First-principles data

Task: estimate the r2SCAN meta-GGA result for the (111) face of orthorhombic UWC2 in Pnma, #62.
Answer: surface energy 2.39 J/m²

Q: What does r²SCAN+rVV10 give for the (10-1) face of monoclinic Sc3MoN4 in P2/c, #13?
A: The surface energy is 1.67 J/m².

Q: What does r²SCAN+rVV10 give for the (11-21) surface of SrPd3Cu2 in P6/mmm?
A: The surface energy is 1.58 J/m².

Task: estimate the r2SCAN meta-GGA result for the (10-1) face of monoclinic barium orthotitanate.
Answer: surface energy 0.67 J/m²